Formula & Case & Method & Remark & C_Q(⁷¹Ga) [MHz] & η (EFG) \\
\hline
amorphous InGaZnO₄ with a low mass density of 5.53 g cm⁻³ & Ga atom (neighbours O at 1.80, 1.82 and 1.86 Å; H at 1.69 Å; nearest metal Ga at 3.15 Å; 1.69 Å from the defect) at an O vacancy holding one H (charge -1; as H on metal; the missing O was bonded to 3 In and 1 Ga; nearest metals Zn at 1.4 Å, In at 1.8 Å, In at 2.3 Å, Ga at 3.0 Å and Ga at 3.5 Å) & r²SCAN & such values missed their lab check; a learned potential made the glass; metals trap two of the electrons, and in HSE06 such forms are almost never as stable as charge +1; includes a lasting rearrangement of the glass & -20.3 & 0.76 \\